DFT results

Crystal; System; Functional; Remark; Result
reaction Hf(N(CH3)2)2CpN* → Hf(N(CH3)2)2(Cp)* + N* on Hf/N-terminated HfN(100); -; RPBE//rev-vdW-DF2; this method puts whole depositions too far uphill; reaction energy relative to isolated adsorbed species, without coadsorbate interactions 2.02 eV
In-Zn-O in the amorphous phase (In:Zn at. ratio 1:3); "In atom (bonded to 5 O; 2.85 Å from the defect) at interstitial H (charge -1; as a hydroxyl; nearest metals Zn at 2.5 Å, Zn at 2.6 Å, Zn at 2.7 Å, Zn at 2.7 Å and Zn at 2.8 Å)"; LAK on r²SCAN geometries; "such values missed their lab check, which had only other elements; a learned potential made the glass; it may ionize in a larger cell; metals trap two of the electrons, and in HSE06 such forms are almost never as stable as charge +1; includes a lasting rearrangement of the glass"; ¹¹⁵In NMR quadrupolar coupling parameter C_Q 148 MHz
gas-phase RuCl₂(CO)₃ + SiF₂ → Ru(SiClF₂)Cl(CO)₃ insertion intermediate; singlet, with both the old and the new bonds; ωB97M-V//ωB97X-D3(BJ); not checked against measurements; H_rel (298 K, separated reactants as zero) -224.3 kJ mol⁻¹
amorphous mixed oxide of indium, gallium and zinc in the atomic proportions 10:1:1; O atom (bonded to 3 In and 1 Zn at 2.05 to 2.40 Å), defect-free, quenched sample 6; r²SCAN with semicore states; "such values missed their lab check; a learned potential made the glass"; ¹⁷O quadrupole coupling C_Q (eQV_zz/h) -2.56 MHz
(100)-oriented aluminum with 3.1 × 10¹⁴ chlorine atoms/cm² added to its bare surface; recoil ejection of AlCl from the surface, kick along the outward normal to the group fragment of 1 Al and 1 Cl as a whole with ligands that it shared with its neighbours, which has 6 Al-Al and 1 Cl-Al bonds to the surface and whose Al lies 3.98 Å below the highest atom, 1.27 nm² cell at 0 K; r²SCAN molecular dynamics; "this method missed its lab check on differences between elements' cohesive energies; the threshold for a recoil of one of its atoms alone could be quite different"; "threshold recoil energy Eth 4.24 eV; threshold recoil energy divided by the unrelaxed removal energy 1.28"
SiO₂/GaN (polar faces); "N atom (bonded to 4 Ga at 1.93 to 1.97 Å; 3.9 Å from the defect's centre; 1.4 Å into the GaN from the interface at the Ga face (0001) of GaN) at an O vacancy with added 2 F (charge 0; 0.9 Å into the amorphous SiO2 from the interface at the Ga face (0001) of GaN) in a stack"; r²SCAN ΔSCF on HSE06 geometries; "atoms' shifts narrowly missed their lab check; one small model of the interface"; N 1s binding energy shift with respect to the same atom without the defect -0.29 eV
Si(001) with an overlayer of Si₄O₅N₂; "N atom (bonded to 3 Si at 1.71 to 1.73 Å; 3.4 Å from the defect's centre; 1.9 Å into the amorphous Si4O5N2 from the interface) at an N dangling bond (backed by two Si) with added F (charge 0; 5.0 Å into the amorphous Si4O5N2 from the interface) in a stack"; HSE06 ΔSCF; "atoms' shifts narrowly missed their lab check; one small model of the interface"; N 1s binding energy shift with respect to the same atom without the defect 0.21 eV
Ga-Zn-O in the amorphous phase (Ga:Zn at. ratio 1:5); "O atom (bonded to 1 Ga and 3 Zn; 2.76 Å from the defect) at interstitial H (charge -1; as a hydroxyl; nearest metals Zn at 2.3 Å, Zn at 2.3 Å, Zn at 2.4 Å, Zn at 2.6 Å and Zn at 2.9 Å)"; LAK on r²SCAN geometries; "such values missed their lab check; a learned potential made the glass; it may ionize in a larger cell; metals trap two of the electrons, and in HSE06 such forms are almost never as stable as charge +1; includes a lasting rearrangement of the glass"; ¹⁷O quadrupole coupling C_Q (eQV_zz/h) -3.22 MHz